Simulation summary

r2SCAN+D3(BJ)-ATM run on beta-TiCu3 finished: density of states within about 0.2 eV of the Fermi level = 0.610 states/eV per atom
DFT-PBEsol run on Cu-Sn compound Cu5Sn [No. 155] finished: density of states within about 0.2 eV of the Fermi level = 0.279 states/eV per atom
PBEsol+SOC run on Mn3Co4Ge2 [P-3m1] finished: density of states within about 0.2 eV of the Fermi level = 0.526 states/eV per atom, largest spin moment on one atom = 2.959 μB, largest orbital moment on one atom, in size = 0.042 μB
DFT-r2SCAN run on CaAg3Ge [P4mm], on the lattice of CaPd3Ge finished: density of states within about 0.2 eV of the Fermi level = 0.427 states/eV per atom, Drude plasma energy (mean over directions) = 5.586 eV, Drude plasma energy (in the basal plane) = 5.524 eV, Drude plasma energy (along c) = 5.709 eV, resistivity times mean free path, ρλ (mean over directions) = 12.34 10⁻¹⁶ Ω m², resistivity times mean free path, ρλ (in the basal plane) = 12.63 10⁻¹⁶ Ω m²
r2SCAN+SOC run on Cu2SnSb [R3m] finished: density of states within about 0.2 eV of the Fermi level = 0.400 states/eV per atom, mean Fermi velocity = 9.372 10⁵ m/s
DFT-r2SCAN run on ZnGa7 [Fm-3m] finished: density of states within about 0.2 eV of the Fermi level = 0.349 states/eV per atom
vdW-DF2 run on Mo-Al compound MoAl4 [No. 87], fixed CoAl4 cell finished: density of states within about 0.2 eV of the Fermi level = 0.615 states/eV per atom
HISS run on Nb2 Pt1 S4 Se2 [No. 12] finished: density of states within about 0.2 eV of the Fermi level = 0.116 states/eV per atom
DFT (LDA) run on K3BiSe4 [C2/m], on the lattice of Ag3BiSe4 finished: density of states within about 0.2 eV of the Fermi level = 0.885 states/eV per atom
AM05 run on tantalum molybdenum nitride (Ta2MoN3) [No. 155] finished: density of states within about 0.2 eV of the Fermi level = 0.391 states/eV per atom
DFT-r2SCAN run on Zr-Rh compound ZrRh3 [No. 221], fixed TiRh3 cell finished: density of states within about 0.2 eV of the Fermi level = 0.727 states/eV per atom, mean Fermi velocity = 5.160 10⁵ m/s, Drude plasma energy (mean over directions) = 6.660 eV, resistivity times mean free path, ρλ (mean over directions) = 6.904 10⁻¹⁶ Ω m²
DFT-HSE06 run on VTaCB [P-6m2], on the lattice of VTaCN finished: density of states within about 0.2 eV of the Fermi level = 0.243 states/eV per atom, mean Fermi velocity = 5.802 10⁵ m/s
AM05 run on lanthanum copper nitride (LaCuN) [No. 129] finished: density of states within about 0.2 eV of the Fermi level = 0.352 states/eV per atom
DFT-r2SCAN run on Nb-Ru-Ir compound Nb3Ru4Ir [No. 139] finished: density of states within about 0.2 eV of the Fermi level = 0.992 states/eV per atom
DFT-PBEsol run on silver bismuth selenide (Ag3BiSe4) [No. 12] finished: density of states within about 0.2 eV of the Fermi level = 0.383 states/eV per atom
DFT-PBEsol run on lanthanum rhodium platinum boride (LaRh2PtB) [No. 123] finished: density of states within about 0.2 eV of the Fermi level = 0.190 states/eV per atom, shear modulus (Hill average) = 57.94 GPa, Young's modulus (Hill average) = 157.5 GPa, elastic constant C11 = 286.6 GPa, elastic constant C12 = 146.8 GPa, elastic constant C13 = 119.5 GPa